Computed values

Formula  Space group  Case  Theory  Remark  Result
cubic ScIr3C (scandium iridium carbide)  Pm-3m, No. 221  -  PBEsol  -  electronic DOS in a window of about ±0.2 eV centered on the Fermi energy 0.504 states/eV per atom; G_VRH 83.40 GPa; aggregate Young's modulus Y (VRH) 227.4 GPa; C11 395.8 GPa; C12 218.9 GPa; C44 80.19 GPa
NiAs-type SnCu  -  (10-10) plane strained biaxially by +1.2%  r²SCAN  -  electronic DOS in a window of about ±0.2 eV centered on the Fermi energy 0.322 states/eV per atom; avg. Fermi velocity v_F 11.80 10⁵ m/s; energy difference ΔE with respect to the unstrained lattice 2.119 meV atom⁻¹; ⟨σ_∥⟩ (tension positive) 1.525 GPa
TaO  P4/nmm  on the lattice of VO  PBEsol  -  electronic DOS in a window of about ±0.2 eV centered on the Fermi energy 0.364 states/eV per atom; avg. Fermi velocity v_F 6.858 10⁵ m/s
tetragonal Ti4MoCo3 intermetallic  P4/mmm, No. 123  -  PBEsol  -  electronic DOS in a window of about ±0.2 eV centered on the Fermi energy 0.937 states/eV per atom; G_VRH 53.06 GPa; aggregate Young's modulus Y (VRH) 145.6 GPa; C11 257.6 GPa; C12 199.0 GPa; C13 118.6 GPa
orthorhombic Sc3NiCu2 intermetallic  Cmmm, No. 65  (001) plane strained biaxially by -3%  LDA  -  electronic DOS in a window of about ±0.2 eV centered on the Fermi energy 0.695 states/eV per atom
L12 Ni3Si  -  +6.75% shear, axes [110] and [001]  r²SCAN+rVV10  -  electronic DOS in a window of about ±0.2 eV centered on the Fermi energy 0.537 states/eV per atom; avg. Fermi velocity v_F 1.633 10⁵ m/s; energy difference ΔE with respect to the unstrained lattice 22.81 meV atom⁻¹; stress in shear 10.49 GPa
V4LiCuC2  P-6m2  -  r²SCAN  doubtful: the average over energy may be far from the value at the Fermi level itself, and can even change the other way  electronic DOS in a window of about ±0.2 eV centered on the Fermi energy 0.740 states/eV per atom
trigonal PdIn2SnBi intermetallic  P3m1, No. 156  -  LDA (VWN)  -  electronic DOS in a window of about ±0.2 eV centered on the Fermi energy 0.469 states/eV per atom
hexagonal TaMoCo6 intermetallic  P-6m2, No. 187  -  PBEsol  -  electronic DOS in a window of about ±0.2 eV centered on the Fermi energy 0.995 states/eV per atom
tetragonal CoPd8 intermetallic  I4/mmm, No. 139  -  HISS  -  electronic DOS in a window of about ±0.2 eV centered on the Fermi energy 0.384 states/eV per atom; spin polarization near E_F -56.54 %; maximum spin magnetic moment on a single atom 2.634 μ_B
Hf2MoAu  P4/mmm  -  AM05  -  electronic DOS in a window of about ±0.2 eV centered on the Fermi energy 0.748 states/eV per atom; avg. Fermi velocity v_F 4.262 10⁵ m/s
rhombohedral MnCdSe2 (manganese cadmium selenide)  R-3m, No. 166  -  AM05  -  electronic DOS in a window of about ±0.2 eV centered on the Fermi energy 0.539 states/eV per atom; avg. Fermi velocity v_F 3.945 10⁵ m/s; spin polarization near E_F -26.06 %; maximum spin magnetic moment on a single atom 2.563 μ_B